Relaxed structures from a DFT study of La in place of Zr paired with a vacancy of O at the 180° domain wall on (010) in polar orthorhombic (Pca21) ZrO2

They can include metastable forms and reference structures, such as a clean host or a free molecule. Learned potentials proposed many of the starting structures, and made any amorphous part.

The defect with the wall at one place (LaO175Zr87, charge +1), relaxed in r2SCAN+rVV10:
263
Lattice="5.0826 5.2714 0 -5.0826 5.2714 0 0.0003 -0.0006 55.8337" pbc="T T T"
O -1.342 1.567 0.077
O -3.883 6.357 0.075
O 1.199 6.357 0.075
O -1.342 6.839 0.077
Zr -0.034 2.664 1.254
Zr -2.578 5.257 1.254
Zr 2.505 5.257 1.254
Zr -0.034 7.935 1.254
O 1.204 1.635 2.544
O -1.312 3.679 2.539
O -3.853 4.236 2.539
O 1.23 4.236 2.539
O -1.338 6.28 2.546
O 3.744 6.28 2.546
O 1.204 6.907 2.544
O -1.312 8.951 2.539
Zr 2.482 2.651 3.799
Zr -0.062 5.26 3.799
Zr 5.021 5.26 3.799
Zr 2.482 7.922 3.799
O -1.299 1.562 5.005
O -3.84 6.345 5.004
O 1.242 6.345 5.003
O -1.299 6.833 5.005
O 1.347 3.748 5.157
O -1.194 4.159 5.156
O 3.888 4.159 5.156
O 1.347 9.019 5.157
Zr 0.041 2.525 6.272
Zr -2.502 5.381 6.272
Zr 2.581 5.38 6.272
Zr 0.041 7.796 6.272
O 1.778 1.886 7.32
O -0.763 6.016 7.32
O 4.32 6.016 7.32
O 1.778 7.158 7.32
O -0.793 3.388 7.918
O -3.334 4.514 7.918
O 1.749 4.514 7.918
O -0.793 8.66 7.918
Zr -2.549 2.779 8.949
Zr 2.534 2.779 8.949
Zr -0.007 5.123 8.948
Zr -0.008 10.394 8.948
O -1.268 1.427 9.976
O -3.809 6.474 9.976
O 1.274 6.474 9.976
O -1.268 6.699 9.976
O 1.29 3.842 10.336
O -1.251 4.059 10.335
O 3.832 4.059 10.335
O 1.291 9.114 10.335
Zr 0.007 2.476 11.312
Zr -2.534 5.424 11.312
Zr 2.548 5.424 11.312
Zr 0.007 7.747 11.312
O 1.837 1.927 12.335
O -0.703 5.972 12.335
O 4.379 5.972 12.335
O 1.838 7.199 12.335
O -0.691 3.329 13.038
O -3.231 4.57 13.039
O 1.851 4.57 13.038
O -0.691 8.601 13.039
Zr -2.527 2.793 14.007
Zr 2.556 2.793 14.006
Zr 0.013 5.105 14.005
Zr 0.014 10.376 14.007
O -1.258 1.406 15.021
O -3.8 6.491 15.023
O 1.282 6.492 15.02
O -1.259 6.677 15.02
O 1.303 3.851 15.407
O -1.238 4.044 15.408
O 3.845 4.046 15.409
O 1.303 9.123 15.409
Zr 0.017 2.47 16.355
Zr -2.523 5.426 16.358
Zr 2.555 5.427 16.355
Zr 0.016 7.74 16.357
O 1.851 1.923 17.39
O -0.683 5.967 17.382
O 4.388 5.975 17.392
O 1.854 7.198 17.387
O -0.663 3.321 18.099
O -3.202 4.569 18.099
O 1.878 4.574 18.094
O -0.664 8.594 18.098
Zr 0.034 10.373 19.048
Zr -2.498 2.787 19.051
Zr 2.575 2.793 19.053
Zr 0.037 5.102 19.054
O -1.231 1.408 20.103
O -3.79 6.481 20.079
O 1.304 6.488 20.079
O -1.244 6.675 20.067
O 1.323 3.84 20.451
O -1.211 4.046 20.468
O 3.871 4.059 20.467
O 1.329 9.116 20.456
Zr 0.04 2.473 21.414
Zr -2.518 5.413 21.397
Zr 2.575 5.433 21.421
Zr 0.04 7.749 21.397
O -0.716 5.991 22.43
O -3.229 7.167 22.437
O 1.843 7.192 22.467
O 4.343 6.017 22.56
O 1.851 4.539 23.096
O -0.647 8.614 23.124
O -0.654 3.308 23.161
O -3.176 4.537 23.16
Zr -2.453 2.766 24.138
Zr 2.642 2.776 24.06
Zr 0.03 5.127 24.051
Zr 0.099 10.371 24.148
O -3.741 6.515 25.131
O 1.341 6.451 25.081
O -1.191 6.724 25.146
O 1.357 3.86 25.419
O -1.19 1.407 25.53
O -1.179 4.088 25.468
O 3.882 4.113 25.497
O 1.349 9.067 25.503
Zr 2.431 5.348 26.42
Zr 0.156 2.64 26.501
Zr -2.47 5.405 26.487
Zr 0.067 7.713 26.541
O -0.687 5.894 27.493
O -3.46 6.947 27.649
O 1.834 7.014 27.576
O -0.894 8.598 28.038
O -3.115 4.374 28.079
O 1.7 4.39 28.076
O -0.715 3.01 28.239
La -5.054 5.279 29.11
Zr -2.574 2.761 29.3
Zr 2.517 2.778 29.313
Zr -0.005 5.116 29.279
O 1.282 6.436 30.239
O -1.209 6.711 30.194
O -1.323 1.522 30.418
O -3.711 6.573 30.402
O -1.305 4.117 30.542
O 1.21 3.861 30.567
O 3.711 4.012 30.62
O 1.259 9.104 30.603
Zr -0.018 2.538 31.72
Zr -2.554 5.402 31.705
Zr 2.517 5.414 31.684
Zr -0.05 7.801 31.653
O -0.862 6.076 32.692
O 1.654 7.134 32.712
O 1.642 1.837 32.807
O 4.204 6.07 32.754
O -0.898 3.463 33.244
O 1.655 4.486 33.241
O -3.4 4.5 33.269
O -0.852 8.698 33.261
Zr -2.562 2.739 34.345
Zr 2.546 2.76 34.363
Zr -0.008 5.192 34.351
Zr 0.007 10.467 34.359
O -1.221 1.564 35.46
O -3.768 6.385 35.502
O 1.326 6.378 35.451
O -1.213 6.823 35.453
O 1.189 3.723 35.6
O -1.348 4.223 35.601
O 3.739 4.231 35.606
O 1.194 8.979 35.606
Zr -0.1 2.642 36.834
Zr -2.641 5.279 36.844
Zr 2.436 5.293 36.839
Zr -0.106 7.92 36.84
O 1.184 1.613 38.106
O -1.415 3.65 38.059
O -3.959 4.279 38.062
O 1.126 4.283 38.058
O -1.349 6.324 38.083
O 3.732 6.321 38.086
O 1.194 6.883 38.079
O -1.42 8.923 38.057
Zr 2.47 2.619 39.386
Zr -0.071 5.315 39.382
Zr 5.014 5.323 39.387
Zr 2.47 7.889 39.382
O 1.164 3.732 40.541
O -1.377 4.203 40.54
O 3.706 4.205 40.541
O 1.165 9.003 40.541
O -1.427 1.529 40.691
O -3.97 6.407 40.704
O 1.115 6.407 40.688
O -1.427 6.798 40.692
Zr -0.147 2.762 41.849
Zr -2.688 5.17 41.85
Zr 2.393 5.172 41.847
Zr -0.148 8.035 41.848
O -1.889 3.393 42.86
O 3.192 3.393 42.859
O 0.652 4.54 42.859
O 0.653 9.81 42.861
O 0.716 1.886 43.457
O -1.824 6.048 43.454
O 3.259 6.047 43.453
O 0.718 7.155 43.451
Zr -0.077 0.16 44.525
Zr -0.077 5.431 44.524
Zr -2.618 7.773 44.524
Zr 2.465 7.772 44.524
O 1.174 3.851 45.516
O -1.367 4.081 45.516
O 3.715 4.081 45.516
O 1.174 9.121 45.517
O -1.359 1.438 45.874
O -3.9 6.494 45.874
O 1.183 6.494 45.873
O -1.359 6.709 45.873
Zr -0.085 2.804 46.888
Zr -2.626 5.127 46.888
Zr 2.456 5.127 46.888
Zr -0.085 8.075 46.888
O -1.906 3.354 47.882
O 3.176 3.354 47.882
O 0.635 4.577 47.882
O 0.635 9.848 47.882
O 0.64 1.94 48.571
O -1.901 5.991 48.571
O 3.182 5.991 48.571
O 0.641 7.211 48.571
Zr -0.079 0.167 49.579
Zr -0.079 5.438 49.579
Zr -2.62 7.762 49.579
Zr 2.463 7.762 49.579
O 1.186 3.856 50.58
O -1.355 4.073 50.58
O 3.727 4.073 50.58
O 1.186 9.127 50.58
O -1.354 1.444 50.936
O -3.895 6.485 50.936
O 1.187 6.485 50.936
O -1.354 6.715 50.936
Zr -0.066 2.792 51.944
Zr -2.607 5.136 51.943
Zr 2.475 5.136 51.943
Zr -0.066 8.063 51.944
O -1.813 3.408 53
O 3.27 3.408 53
O -4.354 4.52 53
O 0.729 4.52 53
O 0.677 1.899 53.593
O -1.863 6.028 53.592
O 3.219 6.028 53.592
O 0.677 7.171 53.593
Zr 2.417 2.533 54.619
Zr -0.125 5.392 54.619
Zr 4.957 5.392 54.619
Zr 2.417 7.805 54.619
O 1.129 3.761 55.762
O -1.413 4.162 55.761
O 3.67 4.162 55.761
O 1.129 9.032 55.762
